loss of the CH3CH(CH2)CH3 ligand from Al(CH3CH(CH2)CH3)F2* to form AlF2* and CH3CH(CH2)CH3* on the Al-terminated (100) surface of RuAl / harmonic transition-state theory on r2SCAN+rVV10//rev-vdW-DF2 (remark: the same calculation in rev-vdW-DF2 missed its lab check on barriers) / log10 of the forward rate constant in s⁻¹ (200 °C) -4.7 / log10 of the forward rate constant in s⁻¹ (300 °C) -1.6 / log10 of the forward rate constant in s⁻¹ (400 °C) 0.6 / log10 of the backward rate constant in s⁻¹ (300 °C, per site at unit coverages) 7.8 / log10 of the reaction probability per collision from the gas (300 °C) 0.0
surface reaction IrF6_ads → IrF5_ads + F_ads on Ir(111) with 11.6 × 10¹⁴ cm⁻² of preadsorbed Al, 1.03 nm² cell / harmonic transition-state theory on optB88-vdW//rev-vdW-DF2 (remark: the same calculation in rev-vdW-DF2 missed its lab check on clean surfaces' barriers; the surface itself rearranges; an adsorbed state may be short-lived; it may split as it lands; the search may have missed a lower arrangement of the layer; no saddle was found on the path; may be too fast, as any rise to the separated fragments isn't counted; further bonds break past the saddle) / log10 of the forward rate constant in s⁻¹ (200 °C) 13.0 / log10 of the forward rate constant in s⁻¹ (300 °C) 13.1 / log10 of the forward rate constant in s⁻¹ (400 °C) 13.1
cyclo[C(CH2CH3)(O)CCCHCHCH](ads) → CH3CH2C(O)CCCHCHCH(ads) on Mo(321) / harmonic transition-state theory on optB88-vdW//rev-vdW-DF2 (remark: the same calculation in rev-vdW-DF2 missed its lab check on barriers) / log10 of the forward rate constant in s⁻¹ (200 °C) 9.1 / log10 of the forward rate constant in s⁻¹ (300 °C) 9.8 / log10 of the forward rate constant in s⁻¹ (400 °C) 10.3 / log10 of the backward rate constant in s⁻¹ (300 °C) 6.4
the reaction CH3CH(CH2)NC(CH3)NC(CH2)CH3* → CH3C(CH2)NC(CH3)N* + CH3CHCH2* on Cu(111) / harmonic transition-state theory on r2SCAN+rVV10//rev-vdW-DF2 (remark: the same calculation in rev-vdW-DF2 missed its lab check on barriers) / log10 of the forward rate constant in s⁻¹ (200 °C) 1.1 / log10 of the forward rate constant in s⁻¹ (300 °C) 3.3 / log10 of the forward rate constant in s⁻¹ (400 °C) 4.9 / log10 of the backward rate constant in s⁻¹ (300 °C, per site at unit coverages) 4.9
*MoOCl4 + *H → *MoOCl3 + *HCl on MoSi2(10-11) (hexagonal, Si-terminated) / harmonic transition-state theory on rev-vdW-DF2 (remark: this method missed its lab check on barriers; only an estimate, as no saddle converged) / log10 of the forward rate constant in s⁻¹ (200 °C, per site at unit coverages) -6.2 / log10 of the forward rate constant in s⁻¹ (300 °C, per site at unit coverages) -2.7 / log10 of the forward rate constant in s⁻¹ (400 °C, per site at unit coverages) -0.2 / log10 of the backward rate constant in s⁻¹ (300 °C, per site at unit coverages) 0.9
dissociation of adsorbed CH3C into adsorbed CH2C and H on the Al/Ir-terminated IrAl(110) surface / harmonic transition-state theory on rev-vdW-DF2 (remark: this method missed its lab check on barriers) / log10 of the forward rate constant in s⁻¹ (200 °C) 4.2 / log10 of the forward rate constant in s⁻¹ (300 °C) 5.5 / log10 of the forward rate constant in s⁻¹ (400 °C) 6.4 / log10 of the backward rate constant in s⁻¹ (300 °C, per site at unit coverages) 5.2
reaction Me-amd* + O* → CH3NC(CH2)NCH3* + OH* on Ru(10-11), Me-amd: N,N'-dimethylacetamidinate / harmonic transition-state theory on optB88-vdW//rev-vdW-DF2 (remark: the same calculation in rev-vdW-DF2 missed its lab check on barriers; the barrier may be too low, as DFT didn't follow the whole path) / log10 of the forward rate constant in s⁻¹ (200 °C, per site at unit coverages) 0.0 / log10 of the forward rate constant in s⁻¹ (300 °C, per site at unit coverages) 2.2 / log10 of the forward rate constant in s⁻¹ (400 °C, per site at unit coverages) 3.7 / log10 of the backward rate constant in s⁻¹ (300 °C, per site at unit coverages) 6.1
*NiCl2 + *SiH3 → *NiCl + *SiH3Cl on Si-terminated NiSi2(111) / harmonic transition-state theory on rev-vdW-DF2 (remark: this method missed its lab check on barriers; the saddle is only one stage's, and another may be higher; DFT didn't follow the whole path) / log10 of the forward rate constant in s⁻¹ (200 °C, per site at unit coverages) 3.3 / log10 of the forward rate constant in s⁻¹ (300 °C, per site at unit coverages) 4.8 / log10 of the forward rate constant in s⁻¹ (400 °C, per site at unit coverages) 5.8 / log10 of the backward rate constant in s⁻¹ (300 °C, per site at unit coverages) 4.8